Computed values

crystal & symmetry & system & functional & result \\
\hline
Mn$_2$TiS$_6$ & C2/m, no. 12 & 2D form, 1L & r2SCAN+rVV10 & mean nearest-neighbor separation 2.346 Å; z$_{max}$ − z$_{min}$ of the atomic positions 2.805 Å; unit-cell edge length a 3.369 Å; lattice constant b 17.37 Å \\
Sn$_3$Pd$_2$RhYLa$_2$(010) & Amm2, no. 38 & slab thickness = 13.1 Å & r²SCAN & work function Φ 2.63 eV \\
Mo$_3$WNb & I4mm, no. 107 & - & PET-MAD-S 1.6 (machine-learned potential) & volume 16.2 Å^3/atom \\
SiC & Imm2, no. 44 & neutral Va$_\text{C}$ defect (site 2 of 3), 30 atoms per supercell & PBEsol & density of states N(E) averaged over approximately E$_F$ ± 0.4 eV 0.157 states/eV per atom \\